Calculations on C20H30F6FeP (C2/m) with r2SCAN+rVV10 yield an average Bader volume of Fe of 10.4 Å3, an average Bader volume of C of 9.5 Å3, an average Bader volume of P of 2.2 Å3, an average Bader volume of H of 6.5 Å3 and an average Bader volume of F of 14.7 Å3. With r2SCAN+rVV10, we obtain for SbNS (P21/c) a N–N nearest-neighbor distance of 1.09 Å and a shortest Sb–S bond length of 2.43 Å. With DFT (r2SCAN), we obtain for MgGaAlO4 (Imma) a formation energy of -2.8 eV atom⁻¹. Calculations on Y2MnB10 (Pbam) with DFT (r2SCAN) yield an unscreened plasma frequency of 1.81 eV, an rms electron group velocity at EF of 2.65 ×10⁵ m/s, a ρ·λ of 42.4 ×10⁻¹⁶ Ω m², a lowest Drude plasma frequency of 1.01 eV, a largest principal plasma frequency of 2.62 eV and a resistivity scaling figure of merit ρλ for the best axis of 21.9 ×10⁻¹⁶ Ω m².